Simulation summary

HfBi (P4/nmm) / DFT (r2SCAN) / shear modulus G: 15 GPa / Young's modulus E: 38 GPa
Mn3FeOs4 (Im-3m), (1 1 0) facet, slab: large / DFT (r2SCAN) / energy of nitrogen adsorption with the regularized-restored SCAN (r²SCAN) functional: -1.56 eV / energy of oxygen adsorption with the regularized-restored SCAN (r²SCAN) functional: -1.00 eV / r2SCAN adsorption energy of N relative to that of O: -0.56 eV
Sr2Zr5N8 (C2/m) / DFT (r2SCAN) / calculated lowest direct bandgap: 1.58 eV
K2HfMo3Se6S2 (P-6m2) / r²SCAN+rVV10 / total magnetic moment per atom: 0.0 Bohr magnetons per atom
Zr27C26 (Fm-3m) / DFT (r2SCAN) / bulk elastic modulus: 222 GPa
ilmenite silver antimonate / DFT (r2SCAN) / mass density: 6.66 g/cc / formation energy with respect to competing phases: 16 meV/atom / E_coh: 3.89 eV per atom
SiC (silicon carbide) (P63) / hybrid DFT (HSE06) / calculated electronic band gap: 3.4 eV [experiment: SiC (4H, P63mc): band gap 3.23 eV (300 K)]
Ba3Ti2Nb2O12 (R3m) / hybrid DFT (HSE06) / total magnetic moment per atom: 0.0 Bohr magnetons per atom
CuMg23Cd7GaO32 (P1) / r²SCANh / calculated electronic band gap: 1.6 eV
η-diiron carbide / DFT (r2SCAN) / volume per atom: 9 Å3/atom
CeZr3C2N2 (P63mc) / DFT (r2SCAN) / bulk elastic modulus: 208 GPa
Na2BaCu2Mo3O12 (I41/acd) / DFT (r2SCAN) / mass density: 4.65 g/cc / formation energy with respect to competing phases: 85 meV/atom / E_coh: 5.17 eV per atom
Bi5Ti2Ta15Nb2O54 (P1), (0 1 0) facet / DFT (r2SCAN) / γ_surf: 0.9 J/m2
KSc8Co6Te2 (P4/mmm) / DFT (r2SCAN) / mass density: 4.81 g/cc / formation energy with respect to competing phases: 2 meV/atom / E_coh: 4.44 eV per atom / DOS(E_F): 0.34 per eV per atom
ScMg2Ni (Cmcm) / DFT (r2SCAN) / formation energy per atom: -0.2 eV per atom
Pb3V2O8 (lead orthovanadate) (R-3m) / DFT (r2SCAN) / mass density: 7.49 g/cc / formation energy with respect to competing phases: 22 meV/atom / E_coh: 5.17 eV per atom
Ta2Co3IrGa2 (P-4m2) / DFT (r2SCAN) / spin polarization of the current (negative for minority spin): 100 % / min. plasma freq. over all directions: 2.07 eV / plasma frequency maximized over polarization directions: 2.30 eV / resistivity scaling figure of merit ρ_0 × λ: 42.7 10⁻¹⁶ Ω m² / product of bulk resistivity and mean free path along the most favourable axis: 39.8 10⁻¹⁶ Ω m² / ρλ figure of merit along the least favorable axis: 44.3 10⁻¹⁶ Ω m²
MoTc2Si (Fm-3m) / revTPSS / mass density: 9.63 g/cc / DOS(E_F): 0.50 per eV per atom
Ba2SrMgTa2O9 (P63/mmc) / hybrid DFT (HSE06) / calculated lowest direct bandgap: 5.01 eV
PdPt4Au (C2/m), (0 0 1) facet / DFT (PBEsol) / γ_surf: 1.3 J/m2
MoRe2As7 (I4/mmm) / r²SCAN+rVV10 / formation energy per atom: -0.2 eV per atom
KBa3BiZn2Ge3O14 (P21) / DFT (r2SCAN) / formation energy per atom: -2.1 eV per atom
ordered Ga0.75Al0.25N (Pm), H(i) / r²SCAN, against HSE06's band edges / donor level below the CBM: 0.97 eV / energy separation between the deepest defect level and the nearest band edge: 0.97 eV / acceptor ionization energy: 2.75 eV / H⁺ interstitial formation energy at the valence band edge: 0.15 eV
Na2Ti4O9 (P-1) / r²SCAN+rVV10 / total magnetic moment per atom: 0.0 Bohr magnetons per atom